First-principles data

MgZrIn6 (P4/mmm), Cu substituting for Mg, 1 in 4 by r²SCAN => ΔE<sub>sub</sub> 0.78 eV
NiAs-type TiSe (P63/mmc), Ir substituting for Ti, 1 in 18 by r2SCAN+SOC (remark: doubtful: it includes the strain energy of another functional's geometry) => ΔE<sub>sub</sub> 3.14 eV
monoclinic barium bismuth oxide Ba<sub>5</sub>Bi<sub>2</sub>O<sub>2</sub> (C2/m, monoclinic), (010) surface, 5.5 Å thin film by GGA-PBEsol => vacuum work function 2.09 eV
monoclinic Si<sub>2</sub>CGe (Pm, monoclinic), neutral silicon monovacancy (site 8 of 8), 32 atoms/cell by r2SCAN+SOC => electronic density of states near the Fermi level (within about 0.4 eV) 0.138 states/eV per atom
tetragonal potassium sodium niobium selenide K<sub>2</sub>NaNbSe<sub>4</sub> (I-42m, tetragonal), (001) surface, 10.9 Å thin film by r²SCAN => electron affinity 3.78 eV
Mg2LaPd2 (I4/mmm), (100) surface, 6.2 Å film by GGA-PBEsol (remark: doubtful) => electronic density of states near the Fermi level (within about 0.2 eV) 0.369 states/eV per atom
orthorhombic Ba-Cu-Sn compound Ba<sub>2</sub>CuSn<sub>3</sub> (Fmmm, orthorhombic), neutral barium monovacancy (next to 4 Cu and 8 Sn), relative to the pure elements, supercell of 24 atoms by GGA-PBEsol => formation energy E<sub>f</sub> 3.32 eV
cubic zirconium bismuth antimonide Zr<sub>6</sub>BiSb (Pm-3, cubic) by SOGGA => electronic density of states near the Fermi level (within about 0.4 eV) 1.342 states/eV per atom